Computed values

Compound & Space group & Case & Functional & Energy of formation [eV per atom] & measured \\
\hline
SnNi4Y & F-43m, no. 216 & - & DFT-r2SCAN & -0.3 & - \\
VO2F·H2O & P1 & - & r²SCAN+rVV10 & -2.0 & - \\
Al6IrNi6Si2 & R3m, no. 160 & - & DFT-r2SCAN & -0.6 & - \\
Gd2O5C & Cmcm, no. 63 & - & DFT-r2SCAN & -3.0 & - \\
CrSi2-type Al2W & P6222, no. 180 & no spin & DFT-r2SCAN & 0.0 & - \\
WSr4O7 & P21, no. 4 & - & DFT-HSE06 & -2.7 & - \\
VTaTiO7 & P213, no. 198 & - & DFT-r2SCAN & -2.9 & - \\
Zr4U3P8 & R-3m, no. 166 & - & DFT-r2SCAN & -1.4 & - \\
ZnPdTi6 & Pm-3, no. 200 & - & r²SCAN+rVV10 & -0.2 & - \\
AgHf2Te2 & I4/mmm & - & r²SCAN+D4 & -0.5 & - \\
In2CuPd & P63/mmc, no. 194 & - & rev-vdW-DF2 & -0.1 & - \\
LiTaO3 & Pnma & - & DFT-HSE06 & -2.7 & LiTaO3 (hexagonal, R3c): formation enthalpy = -1419.2 kJ/mol, or -2.9418 eV/atom (298 K) \\